Calculated properties

RPBE gives silica (SiO2) [P3121, #152] (α-quartz structure, in compression along [2-1-10], other stresses relaxed) a compressive Cauchy stress at a compressive strain of 22% of 13.9 GPa.
HSE06//r²SCAN+rVV10 predicts that the removal of one surface atom as SiF(g) on H-terminated Si(111) (one H per top Si atom) with 0.9 HF per nm² adsorbed (1.15 nm² cell) (remark: not checked against measurements; a rebuilt layer, which a real surface needn't reach; an upper bound) has a lowest removal energy found among the sites, with any ligands supplied by the surface of 6.28 eV.
transition-state theory on rev-vdW-DF2//r²SCAN+rVV10 (no better than guessing on published processes) predicts that the initial uptake of trichloro(cyclopentadienyl)hafnium with no inhibitor on bare W(110) versus amorphous Si3N4 with surface densities of 4.3 nm⁻² NH2 and 4.3 nm⁻² NH (precursor at 10 Pa) (remark: this method missed its lab check on sticking probabilities; first steps on ideal surfaces, not a film's selectivity; one patch of a glass that a learned potential made; the slab has a lower form; this approach missed its lab check on selectivity; uptake on W(110) may be too high) has a lg of the substrate-to-substrate uptake rate ratio, W(110) divided by Si3N4, T = 150 °C of 2.1, a lg of the substrate-to-substrate uptake rate ratio, W(110) divided by Si3N4, T = 250 °C of 3.0 and a lg of the substrate-to-substrate uptake rate ratio, W(110) divided by Si3N4, T = 350 °C of 3.7.
rev-vdW-DF2 gives HCHO adsorbed on the Ru(0001) surface with 1.9 preadsorbed EtCp ligands per nm² (1.59 nm² cell) a Bader net charge Q_ads of -0.69 e, a change in work function due to adsorption of 0.01 eV and a wavenumber of the stiffest harmonic adsorbate mode of 2923 cm^-1.
PBEsol predicts that the close-packed B-type step (triangular microfacet) on the (111) surface of platinum (Pt) [Fm-3m, #225] (unreconstructed, one layer high, from the vicinal (775) surface with terraces 15.2 Å wide, mean over the Pt atoms with 9 neighbours within 3.32 Å) has an outward relaxation perpendicular to the vicinal surface relative to the bulk-terminated position of 0.00 angstrom, an average bond length change relative to bulk of -0.6 % and a centre of the occupied d band (ε_d − E_F) of -2.79 eV.
rev-vdW-DF2 gives the reaction CHCCHC* → CHCCH* + C* on Ir(111) (remark: this method missed its lab check) a barrier height from the adsorbed reactant to the transition state of 1.58 eV.
HISS gives a vacancy of B in cubic BAs [F-43m] (net spin 2 μB at charge -1 and 1 μB at charge -2) (remark: the spin is unsure; such values missed their lab check) an emission linewidth at 0 K for hole capture by the -2 charge state of 0.10 eV.
B3LYP-D4/C-PCM with no outer waters predicts that [Bi(C3H4N2)(H2O)7]3+ (solvent: water) (dodecahedral, singlet, ligand bound by 1 ring N, protonated at ring N; ligand, in any protonation state: imidazole) has an O–H bond length for the most positively charged H of 0.973 angstrom, a zero-point vibrational energy of 634.1 kJ/mol and a coordination number of Bi of 8.
rev-vdW-DF2 on r²SCAN+rVV10 geometries gives one Li atom on free-standing pristine graphene, at 6% biaxial tension (remark: not checked against measurements) an E_b for penetration through the sheet, from the landing site of 5.04 eV.
B3LYP-D4/C-PCM predicts that the aqueous cleavage of the Si-Cl bond of Si(SiH3)3-Cl (a cluster model of silicon after a halogen's etch) by water (helped by H3PO4) (3 further explicit waters, etchant at 1 mol/L, associative path) (remark: this method missed its lab check) has a G(top) − G(bottom) at 25 °C for the two points that set the ωB97M-V barrier of 47.3 kJ/mol.
PBEsol on rescaled r²SCAN geometries predicts that a self-supporting film (orientation (111), thickness 1.24 nm) of copper (Cu) [Fm-3m, #225] (6 atomic layers, with 9 N atoms/nm² adsorbed in an ordered layer on the top face) has a largest local magnetic moment on any atom of 0.00 μB.
DD-PBE0 predicts that a molecule of O2 occupying an interstice in an amorphous oxide of Ga and Zn in the atomic ratio 1:5 (mean over sites beside voids, Fermi level at the conduction band minimum, against O2 gas) (remark: a learned potential made the glass; not checked against measurements, and a related check on crystals missed; without dispersion) has a defect formation energy E^f[X^q] for q = 0 of 0.86 eV, a defect formation energy E^f[X^q] for q = -1 of -0.55 eV and a defect formation energy E^f[X^q] for q = -2 of -1.68 eV.
r²SCAN+rVV10 gives one NO molecule in hydrogenated amorphous silicon nitride (SiN:H) with 20% H (modelled as Si44N62H26) (at one cell's bottleneck, centred 1.28 Å from the nearest atom of the undisturbed glass, closest contact O to H 2.04 Å, at the transition state) (remark: the glass is a bond-switching model; the search can miss sites where the gas takes an electron or reacts; for the intact gas, which may also react with the glass; the gas reacts beyond the saddle) a net molecular charge (Bader) of -0.28 e, a ratio of the molecule's spin magnetic moment to its gas-phase value of 0.94, a molecular bond length d of 1.199 angstrom, a maximum atomic displacement of the glass of 1.35 angstrom and an E_strain (glass) of 1.20 eV.
r²SCAN gives lithium replacing gallium in wurtzite gallium nitride (in its lowest form at each charge) (remark: not checked against measurements) a trap level E_t − E_v (0/-) of 0.33 eV, a pressure coefficient of the energy separation from the VBM up to the (0/-1) level of 0 meV/GPa and a ∂(E_CBM − ε(0/-1))/∂P of 35 meV/GPa. As measured, GaN (wurtzite, P63mc) has a defect level above the valence band of 0.75 eV (for Li, acceptor, Ga site).
ωB97M-V//ωB97X-D3(BJ) gives the gas-phase dissociation Co(tBu-dad)⁻ → Co⁻ + tBu-dad (tBu-dad: 1,4-di-tert-butyl-1,4-diazabutadiene) (remark: not checked against measurements; a ground state's spin is unsure) a dissociation energy D_0 of 1.90 eV.
PBEsol on HSE06 geometries predicts that a vacancy of N next to a vacancy of Si in Si2N2O [Cmc21] (charge +1, spin 1, about C1 symmetry) has a total nitrogen spin population of 1.70 electrons, a total oxygen spin population of 0.23 electrons and a total silicon spin population of 0.07 electrons.